DFT results

We ran ωB97M-V/SMD//B3LYP-D4 on Si-C bond breaking by NH2O⁻ in the water-solvated Si(OH)F2-CH3 cluster model of a low-permittivity organosilicate (microsolvated by 3 extra waters, 1 mol/L etchant, associative route) (remark: this method missed its lab check) and found that its electronic energy of the reactant complex relative to the separated reactants is -91.4 kJ/mol, its electronic energy of the first transition state relative to the separated reactants (2 Si-O bonds form and H transfer) is 0.6 kJ/mol, its electronic energy of the intermediate relative to the separated reactants (adduct) is -56.2 kJ/mol, its electronic energy of the second transition state relative to the separated reactants (Si-C breaks and H transfer) is 21.9 kJ/mol and its electronic energy of the product complex relative to the separated reactants is -189.9 kJ/mol.

We ran ωB97M-V/SMD//B3LYP-D4 on the reaction of Si(OH)2F-NHSiH3 (Si3N4 cluster model) with two HF in water to break the Si–N bond (microsolvated by 3 additional H2O, c(preassociated etchant) = 1 mol/L, associative path) (remark: this method missed its lab check) and found that its electronic energy of the reactant complex relative to the separated reactants is -36.1 kJ/mol, its electronic energy of the first transition state relative to the separated reactants (Si-F forms) is -31.6 kJ/mol, its electronic energy of the intermediate relative to the separated reactants (adduct) is -92.1 kJ/mol, its electronic energy of the second transition state relative to the separated reactants (Si-N breaks) is -72.2 kJ/mol and its electronic energy of the product complex relative to the separated reactants is -136.2 kJ/mol.